Simulation summary

Compound, Space group, System, Theory, Remark, Result
the gas-phase reaction CH3CH(CH3)NCH2 → CH3CHCH2 + CH2NH, -, -, ωB97M-V//PBE0-D3(BJ), not checked against measurements, enthalpy change for the reaction at 298 K 91.8 kJ mol⁻¹
initially bare wurtzite ZnO(10-10) with 3.0 × 10¹⁴ O cm⁻² replaced by S, -, "reaction O(surface) + 1/2 S2(g) → S(surface) + 1/2 O2(g), 1.34 nm² cell", HSE06//r²SCAN+rVV10, not checked against measurements, "avg. reaction energy, zero to current coverage 0.46 eV"
Ta2N, P-3m1, -, r²SCAN + spin-orbit coupling, not checked against measurements, electron-phonon coupling constant λ 0.598; a-axis transport EPC constant 0.681; transport electron-phonon coupling constant λtr along c 0.631; logarithmically averaged phonon energy ħω_log 19.4 meV
reaction C2H5* → CH3* + CH2* on Ni-terminated δ-Ni2Si(100) (axes b < a < c), -, -, optB88-vdW//rev-vdW-DF2, not checked against measurements, ΔE of reaction with adsorbates at infinite separation 0.43 eV
originally unterminated anatase TiO2(101) in which 3.4 oxygen atoms per nm² have each been exchanged for 2 fluorine, -, "reaction O(surface) + F2(g) → 2 F(surface) + 1/2 O2(g), 1.16 nm² cell", RPBE//r²SCAN+rVV10, not checked against measurements, "avg. reaction energy, zero to current coverage -4.09 eV"
SiH3Cl adsorbed on amorphous HfO2 with 6.7 OH per nm², -, "coverage 0.84 per nm², reacted: split into SiH3 (on O) and Cl (on Hf), 1 Si-Cl bond opened", RPBE-D3//r²SCAN+rVV10, "not checked against measurements; one small patch, and a learned potential made the glass; other products may be lower", "reaction energy for chemisorption from the gas, with reaction at the surface (negative = exothermic) -1.25 eV"
Si at the Σ5 (210)/[001] symmetric tilt GB in body-centred cubic W, -, one solute atom per 0.90 nm², r2SCAN, not checked against measurements, E(solute at its as-cleaved free-surface site) − E(solute on a substitutional site in bulk W) -2.81 eV
amorphous In-Ga-Zn oxide (In:Ga:Zn = 2:1:1), -, "Ga atom (neighbours O at 1.86 and 1.88 Å; H at 1.78 Å; nearest metal Zn at 2.97 Å; 1.78 Å from the defect) with the most spin in its sphere at an O vacancy holding one H (charge 0; as H on metal; the missing O was bonded to 1 In, 1 Ga and 1 Zn; nearest metals Zn at 2.0 Å, Ga at 2.2 Å, In at 2.2 Å, Ga at 3.0 Å and Zn at 3.5 Å)", LAK on r²SCAN geometries, a learned potential made the glass; the structure isn't a minimum in HSE06; it may ionize in a larger cell; this form is never the stable one in HSE06, atomic s spin population ρs in the PAW sphere 0.149 electrons; p-orbital spin population in the atom's PAW sphere 0.112 electrons; d spin density integrated over the atom's PAW sphere 0.002 electrons
zinc-blende Ge0.5Si0.5, -, "vanadium-for-silicon substitution, ordered model, charge -1, 2 unpaired electrons, no free-carrier scattering, 1e20 defects/cm³", HSE06 (partly with r²SCAN force constants) + T-matrix and Boltzmann transport, "the same calculation in r2SCAN missed its lab check on dopants that give free carriers; leaves out scattering by the defect's spin or reorientation; from a small supercell, whose images affect the defect strongly; the real, disordered material conducts heat much less well", lattice thermal conductivity κL at 300 K in the mass-only approximation for defect scattering 118 W m-1 K-1; lattice thermal conductivity at 300 K with defect scattering from force-constant changes only 53.1 W m-1 K-1
hydrogenated amorphous silicon carbide (SiC:H) with 42% H (modelled as Si40C44H60), -, "one N2 molecule, at one cell's bottleneck, in a ring of 12 Si and 12 C atoms, centred 1.37 Å from the nearest atom of the undisturbed glass, closest contact N to H 2.19 Å", r²SCAN+rVV10, the glass is a bond-switching model, "distance covered in the barrier-crossing hop 4.5 Å; Δr_max of the glass atoms (initial to final state of the jump) 0.5 Å; migration energy Em for that individual jump from its shallower side, computed with coarser settings 1.20 eV; diffusion barrier of that individual hop from its more stable site, with coarser settings 1.88 eV"
silicon-germanium bond oxidation reaction between HO2⁻(aq) and Si(OSiH3)(GeH3)2-GeH3 (cluster representation of SiGe with its native oxide on top), -, "3 further explicit waters, etchant at 1 mol/L, multistep oxidation", ωB97M-V/SMD//B3LYP-D4, "this method missed its lab check; no saddle was found, so a constrained structure stands in for it", electronic energy of TS1 (Si–O bond formation) relative to the isolated reactants -39.7 kJ mol⁻¹
4H-SiC, P63mc, "As on Si's site next to N on C's site, 4H polytype, charge +1, spin 1/2, on the hexagonal site of C and the quasi-cubic site of Si, about Cs symmetry, nucleus: C with 3 Si at 1.88 to 1.91 Å and 1 As at 1.92 Å, 1.92 Å from the atom with the most spin, mean of 2 alike", HSE06, -, principal ¹³C hyperfine coupling constant of smallest magnitude 7.40 MHz; A(¹³C) principal value (second largest in magnitude) 7.70 MHz; largest-magnitude principal component of the carbon-13 HFC tensor 22.5 MHz; core-polarization contribution to the ¹³C isotropic hyperfine coupling constant -4.05 MHz
dissociation of adsorbed N2 into 2 adsorbed N atoms on Ir(211) at a F precoverage of 11.0 nm⁻², -, 1.09 nm² cell, harmonic transition-state theory on RPBE//rev-vdW-DF2, "the layer rearranges into a higher form than its reference, and a lower one may exist; the barrier may be too high, as the path starts above the reactants' lowest state", "lg(k_rev/s⁻¹) at 300 °C, site-normalised, unit coverages 7.1"
"Pca2₁ ZrO2 with 9.38% Sr on cation sites, compensated by vacancies on 4.69% of O sites", -, "stress-free, one quasi-random Zr29Sr3O61 cell, single domain, axis 1 the long one and 3 along the polarization as counted from fluorite", r²SCAN+rVV10, not checked against measurements, elastic stiffness constant C44 66 GPa; elastic stiffness constant C55 54 GPa; elastic stiffness constant C66 78 GPa
splitting of surface-bound SiH into hydrogen and silicon adatoms on the (0001) face of ruthenium precovered with 11.8 oxygen atoms per square nanometer, -, 1.02 nm² cell, rev-vdW-DF2, "the barrier may be too high, as the path starts above the reactants' lowest state", "dTS(Si-H), breaking bond 2.46 Å; magnitude of the TS imaginary frequency with the slab atoms held fixed 497 cm^-1; Q_ads^TS (Bader, net) 0.46 e; ΔZPE‡ (forward) -0.07 eV"
"Si(100)-(2×1), with one NH2 and one H on each dimer, and every NH2 on the same side of the row", -, "recoil ejection of SiH from the surface, kick along the outward normal to the group SiH as a whole, which has 3 Si-Si bonds to the surface and whose Si lies 2.28 Å below the highest atom, 1.18 nm² cell at 0 K", RPBE on r²SCAN geometries, the same calculation in r2SCAN missed its lab check on differences between elements' cohesive energies, frozen-geometry removal energy E_rem of neutral SiH 6.32 eV